Simulation summary

r2SCAN+rVV10+SOC gives the point defect In_Ge (site 4 of 8) in SnGe8C (Cm) (1 in 24) a DOS within ~0.4 eV of EF of 0.132 states/eV per atom.

hybrid DFT (HSE06) gives a neutral La-on-Pd antisite in LaPd2O4 (I41/a) (28-atom cell) a DOS within ~0.4 eV of EF of 0.342 states/eV per atom.

DFT (r2SCAN) predicts that the point defect Ca_Gd in Ni2Gd (Fd-3m) (12.5% Ca) has a DOS within ~0.4 eV of EF of 0.665 states/eV per atom, a spin polarisation in the vicinity of the Fermi level of 20.31 %, a net spin magnetization integrated over the cell of 49.56 μ_B and a largest local spin magnetic moment μ_spin of 7.205 μ_B.

r2SCAN+rVV10 gives the point defect Tl_Al (next to 2 Al and 10 Pt) in Al3Pt5 (Pbam) (1 in 12) a DOS within ~0.4 eV of EF of 0.273 states/eV per atom.

hybrid DFT (HSE06) gives Al2Pd8Sb (C2/m) a DOS within ~0.4 eV of EF of 0.310 states/eV per atom.

HSE12 gives ordered Ta0.5Nb0.5N (P-62m) a DOS within ~0.4 eV of EF of 0.026 states/eV per atom.

DFT-PBEsol gives the neutral point defect V_Ir (site 3 of 3) in Ir3Ti4 (P-1) (28-atom cell) a DOS within ~0.4 eV of EF of 0.819 states/eV per atom.

hybrid DFT (HSE06) gives La3Ag4Sn2Ge2 (C2/m) a DOS within ~0.4 eV of EF of 0.221 states/eV per atom.

DFT-PBEsol predicts that AuIr2Ta2 (P4/mbm) has a DOS within ~0.4 eV of EF of 0.598 states/eV per atom.

DFT (LDA) predicts that Zr3SnTe8 (P63mc) has a DOS within ~0.4 eV of EF of 0.412 states/eV per atom.

DFT (r2SCAN) gives the point defect Sr_V in D022 Al3V (I4/mmm) (1 in 9) a DOS within ~0.4 eV of EF of 0.292 states/eV per atom.

hybrid DFT (HSE06) predicts that the neutral point defect V_Co (site 3 of 3) in Co2RhW (Amm2) (32-atom cell) has a DOS within ~0.4 eV of EF of 0.382 states/eV per atom, a spin polarisation in the vicinity of the Fermi level of 12.92 %, a net spin magnetization integrated over the cell of 17.78 μ_B and a largest local spin magnetic moment μ_spin of 1.793 μ_B.

r2SCAN+SOC gives the point defect Pb_In (site 5 of 8) in In8N5P3 (Pm) (1 in 16) a DOS within ~0.4 eV of EF of 0.110 states/eV per atom.

hybrid DFT (HSE06) predicts that the point defect Li_In in antiperovskite InSc3N (1 in 8) has a DOS within ~0.4 eV of EF of 0.355 states/eV per atom.

hybrid DFT (HSE06) predicts that the neutral point defect Pt_In (3-fold site) in In5PtBa (P4/mmm) (28-atom cell) has a DOS within ~0.4 eV of EF of 0.347 states/eV per atom.

HLE17 gives In substituting for Mg in Mg4YPt2 (P42/mnm) (1 in 32) a DOS within ~0.4 eV of EF of 0.537 states/eV per atom.